formula & system & functional & remark & Zr 3d5/2 binding energy (referenced to the vacuum level of the adsorbate-free surface, calibrated to one measured line) [eV] \\
\hline
clean m-ZrO₂(-111) & surface Zr atom (bonded to 6 O, and to N of the adsorbate; 1.4 Å below the adsorbate-free surface's top heavy atom) beside intact adsorbed NF3, coverage 0.75 per nm² & PBEsol ΔSCF on r²SCAN+rVV10 geometries & its lab check passed, but had no case like this; its calibration, in a metal, may not carry over; at best metastable, as a reacted form is lower; less sure for a transition metal in a compound & 186.46 \\
hydroxylated monoclinic HfO2(-111), with 2.3 terminal OH and 2.3 bridging OH per nm² & Zr atom (in H2O2Zr; bonded to 2 O, and to 2 O of the surface) of the adsorbed product of the step O-H* + O-Zr(OH)3* → (O)2Zr(OH)2* + H2O (earlier: ZrCl4 binds at O-H and loses Cl as HCl, then H2O replaces the grafted group's Cl with OH, releasing HCl (three times)), coverage 0.76 per nm² & HSE06 ΔSCF on r²SCAN+rVV10 geometries & its lab check passed, but had no case like this; its calibration, in a metal, may not carry over; the product may have lower forms; less sure for a transition metal in a compound & 187.00 \\